First-principles data

Formula & Space group & Case & Method & Remark & Result \\
\hline
GaBiV2O8 & P-1 & - & DFT-PBEsol & - & CBM effective mass 2.06 mₑ \\
TaNb$_{2}$MoGe$_{8}$ & Pm, no. 6 & Al at the Ge position ($\mathrm{Al_{Ge}}$) (site 1 of 8), 1/16 substitution & DFT-PBEsol & - & substitutional energy 0.7 eV \\
gamma-gallium selenide & - & Ta at the Se position ($\mathrm{Ta_{Se}}$) (site 1 of 2), with 7.14% tantalum & DFT-HSE06 & - & computed HOMO-LUMO gap 0.841 eV; net spin magnetisation per cell 1 Bohr magnetons; largest atomic spin magnetic moment 0.727 Bohr magnetons \\
TiPd$_{2}$Au$_{4}$ & C2/m, no. 12 & - & MS-PBEl & - & average DOS within approximately ±0.4 eV of the Fermi level 0.484 states/eV per atom \\
Lu$_{2}$O$_{2}$S (lutetium oxysulfide) & P$\bar{3}$m1, no. 164 & neutral vacancy on the S sublattice ($\mathrm{V_{S}}$), 30-site supercell, all Δμ = 0 relative to the elemental phases & DFT-PBEsol & - & formation energy E$_{f}$ 4.6 eV \\
epsilon-iron monosilicide & P2$_{1}$3, no. 198 & Ir at the Si position ($\mathrm{Ir_{Si}}$), with 25% iridium & r2SCAN+SOC & - & net spin magnetisation per cell 8.932 Bohr magnetons; largest atomic spin magnetic moment 2.318 Bohr magnetons; maximum absolute local orbital moment 0.092 Bohr magnetons \\
Pt$_{4}$NiAg(101) & P4/mmm, no. 123 & 8.0-Å-thick slab & DFT-r2SCAN & - & net magnetic moment μ 0.3 μ_B/atom \\
Fe$_{3}$SnGe & - & (10$\bar{1}$1)-oriented slab, roughly 8 angstroms thick, using the ordered phase's crystallographic axes, outermost iron atoms replaced by osmium & DFT-PBEsol & - & average DOS within approximately ±0.2 eV of the Fermi level 0.688 states/eV per atom; spin polarization near the Fermi level 5.05 %; largest atomic spin magnetic moment 2.018 Bohr magnetons \\
PdAg$_{3}$ & Pmmn, no. 59 & neutral Pd on the Ag site ($\mathrm{Pd_{Ag}}$) (site 2 of 2), supercell of 32 atoms & r2SCAN+rVV10 & - & average DOS within approximately ±0.4 eV of the Fermi level 0.265 states/eV per atom \\
MgZn$_{4}$Se$_{4}$Te & Cm, no. 8 & - & PET-OMAD-S (machine-learned potential) & - & incompressibility 55 GPa \\
Hf$_{2}$Cr$_{3}$Mn & R$\bar{3}$m, no. 166 & neutral vacancy on the Cr sublattice ($\mathrm{V_{Cr}}$), 24-site supercell, all Δμ = 0 relative to the elemental phases & DFT-HSE06 & doubtful: it includes the strain energy of another functional's geometry & formation energy E$_{f}$ 2.7 eV \\
Co$_{4}$PdNi & Amm2, no. 38 & - & DFT-PBEsol & - & ΔH$_{f}$ 0.0 eV/atom \\
Cd$_{2}$HgZn$_{3}$Te$_{6}$ & P31m, no. 157 & - & MACE-MPA-0 (machine-learned potential) & - & V/N 33 Å^3/atom \\
MoPt2Ge3 & Pmc21 & (110) surface, 10.1 Å film & WC & - & average DOS within approximately ±0.2 eV of the Fermi level 0.446 states/eV per atom \\
LaZn$_{5}$Ga$_{7}$ & C2, no. 5 & neutral vacancy on the Zn sublattice ($\mathrm{V_{Zn}}$) (next to 7 Ga and 3 Zn), 26-site supercell, all Δμ = 0 relative to the elemental phases & DFT (LDA) & doubtful: it includes the strain energy of another functional's geometry & formation energy E$_{f}$ 0.0 eV \\
GdRu$_{2}$B$_{2}$ & Fddd, no. 70 & - & HSEsol & - & average DOS within approximately ±0.2 eV of the Fermi level 0.251 states/eV per atom; spin polarization near the Fermi level 12.00 %; largest atomic spin magnetic moment 7.065 Bohr magnetons \\